amorphous Ru36Ta24N40, melt-quenched
functional: DFT-PBEsol
remark: its elements have begun to separate, so it may depend on the cell's size; a learned potential made the glass
Ta-to-closest-Ta separation (typ.): 3.09 angstrom
typical Ta→Ru NN distance: 2.68 angstrom
typical Ta→N NN distance: 2.01 angstrom
Ru-to-closest-Ru separation (typ.): 2.55 angstrom
typical Ru→N NN distance: 2.02 angstrom
N-to-closest-N separation (typ.): 2.67 angstrom